DFT results

r²SCAN predicts that AlNb2GaSb2 (P-4m2) has a density of states within about 0.2 eV of the Fermi energy of 0.464 states/eV per atom.
HSE gives orthorhombic Cl2 Cu1 Li4 N1 (Immm, orthorhombic) a lowest zone-center optical phonon frequency (negative if imaginary) of 97.66 1/cm.
HSE gives rhombohedral Cl6 K2 Rb1 Sc1 (R-3, rhombohedral) (+1.5% [11-20] uniaxial strain, lateral dimensions fixed) a calculated band-gap energy of 5.83 eV.
GGA-PBEsol predicts that SiSe2 (I-42d) (+1.2% biaxial strain in the (001) plane) has a strain energy per atom of 0.320 meV/atom and a half-trace of the in-plane stress tensor (compression negative) of 0.219 GPa.
LDA gives tetragonal Cd1 Pb2 Sn1 Te4 (P4mm, tetragonal) a volume of 30.3 Å³ per atom.
OFR2 gives Ag2RaSiS4 (I-42m) a volume of 23.1 Å³ per atom.
r2SCAN+D3(BJ) predicts that orthorhombic I4 Li2 Mg1 (Cmmm, orthorhombic) has a volume of 29.9 Å³ per atom.
HSE gives CsVOCl4 (C2) a volume of 30.4 Å³ per atom.
LDA predicts that tetragonal K1 Li2 Rb1 Se2 (P4mm, tetragonal) (under biaxial strain of +3% in the (110) plane) has a lowest zone-center optical phonon frequency (negative if imaginary) of 71.73 1/cm, a one-third of the trace of the high-frequency dielectric tensor of 4.227 and a zero-frequency electronic refractive index (directional average) of 2.056.
BEEF-vdW predicts that HfZrAl (Pm) has a density of states within about 0.4 eV of the Fermi energy of 0.790 states/eV per atom and an E_mix (ref. Zr2Al and Hf2Al, both P-62m) of 10.02 meV/atom.
TM predicts that tetragonal Ge1 In1 Pt5 (P4/mmm, tetragonal) has a volume of 16.1 Å³ per atom.
LDA (VWN) gives HfAuGa (P-6m2) (remark: doubtful: the cell's symmetry or starting geometry may have kept it from a lower structure) a density of states within about 0.4 eV of the Fermi energy of 0.483 states/eV per atom.
HSE predicts that orthorhombic Al1 B1 Ga1 N3 (Imm2, orthorhombic) has a calculated direct band gap of 4.689 eV.
TASK gives trigonal In1 O8 Sc1 W2 (P-3m1, trigonal) (remark: doubtful) a conduction-band effective mass of 1.25 mₑ.
r2SCAN+SOC gives hexagonal Ag4 Ga2 Sc1 Zr1 (P-6m2, hexagonal) (in the ScZrPd4Ga2 lattice) a calculated band-gap energy of 0.00 eV.
r²SCAN predicts that tetragonal Ge2 Mn2 Y1 (I4/mmm, tetragonal) has a net spin moment of 1.48 Bohr magnetons per atom.
rVV10 predicts that H3SBr (R3m) (-3% uniaxial strain along [1-100]) (remark: doubtful: it relaxed to a cell whose proportions differ from the given one's by over 8%) has a strain energy per atom of 0.933 meV/atom and a uniaxial stress (tension positive) of -0.628 GPa.
HSE12 predicts that Ca2AsPS6 (R3) (+0.5% biaxial strain in the (0001) plane) has a calculated band-gap energy of 3.76 eV.
r2SCAN+D3(BJ) predicts that cubic Cs2 F6 Na1 Zn1 (Fm-3m, cubic) has a volume of 16.0 Å³ per atom.
HSE gives rhombohedral ordered CdS0.2Te0.8 (R3m, rhombohedral) a calculated band-gap energy of 1.11 eV.
GGA-PBEsol gives monoclinic O4 Sc1 Y1 (Cm, monoclinic) (under biaxial strain of +2% in the (010) plane) a static ε_r of 13.8.
r2SCAN+rVV10 gives orthorhombic Be1 Cd2 O3 (Imm2, orthorhombic) (remark: doubtful) an orientationally averaged effective hole mass (harmonic average) of 0.525 mₑ.
PET-OMAD-S (machine-learned potential) gives tetragonal Ni1 Ti2 (I4/mmm, tetragonal) ((001) biaxial strain, ε_∥ = +2.4%, ε_⊥ = 0) a lowest zone-center optical phonon frequency (negative if imaginary) of 162.3 1/cm.
GGA-PBEsol gives trigonal C3 Nb1 Ta1 Ti1 (P-3m1, trigonal) a density of states within about 0.4 eV of the Fermi energy of 0.316 states/eV per atom, a Hill-averaged shear modulus G_H of 223.5 GPa, a Hill Young's modulus E_H of 539.9 GPa, an elastic stiffness coefficient c11 of 601.9 GPa, an elastic stiffness coefficient c12 of 145.3 GPa and an elastic stiffness coefficient c13 of 180.3 GPa.